{"formula": "1T-PtS₂", "xc": "r²SCAN+rVV10", "calculated Eg^dir [eV]": 1.02}
{"formula": "Mg₄TiN₄", "sg": "P1̄", "xc": "r²SCANh", "calculated Eg^dir [eV]": 3.01, "ρ_calc [g/cm3]": 3.15, "E_compound − E_competing phases [meV/atom]": 35}
{"formula": "LiErMgWN₄", "sg": "Pc", "xc": "HSE06 hybrid DFT", "remark": "4f levels left out", "calculated Eg^dir [eV]": 4.22, "calculated fundamental gap including spin–orbit effects [eV]": 3.69}
{"formula": "AgCd₂AlS₄", "sg": "I4̄2m", "xc": "HSE06 hybrid DFT", "calculated Eg^dir [eV]": 2.50}
{"formula": "AgBiTe₂", "sg": "R3̄m", "xc": "HSE06 hybrid DFT", "calculated Eg^dir [eV]": 1.39, "experiment": "AgBiTe2 (rocksalt (B1), Fm-3m): band gap 0.3 eV"}
{"formula": "Lu₂MoO₆", "sg": "P321", "xc": "HSE06 hybrid DFT", "calculated Eg^dir [eV]": 3.81}
{"formula": "Mn₃TaO₈", "sg": "Immm", "xc": "HSE06 hybrid DFT", "calculated Eg^dir [eV]": 1.64, "ρ_calc [g/cm3]": 6.48, "E_compound − E_competing phases [meV/atom]": 25}
{"formula": "Sr4Zn4Sn18Ge", "sg": "I-43m", "xc": "HSE06 hybrid DFT", "calculated Eg^dir [eV]": 0.34}